Calculated properties

NaHfON (space group P3m1) by DFT-r2SCAN -> heat of formation -2.2 eV atom⁻¹
AgNiF3 (space group R-3c) by r²SCAN+U -> heat of formation -1.9 eV atom⁻¹
Li13Co6FeO20 (space group Cm) by r²SCAN+U -> heat of formation -1.7 eV atom⁻¹
CaGa2Al2 (space group I4/mmm) by DFT-PBE -> heat of formation -0.3 eV atom⁻¹
YAlO3 (space group I4/mcm) by DFT-r2SCAN -> heat of formation -3.6 eV atom⁻¹ [observed: YAlO3 (perovskite, Pnma): formation enthalpy = -1813.4 kJ/mol (298 K)]
(N3S4)(Br3) (space group Cmcm) by r²SCAN+D4 -> heat of formation 0.3 eV atom⁻¹
MnFePt2 (space group Pmmm) by DFT-PBE -> heat of formation -0.3 eV atom⁻¹
LiAgCrF6 (space group C2/c) by r²SCAN+U -> heat of formation -2.5 eV atom⁻¹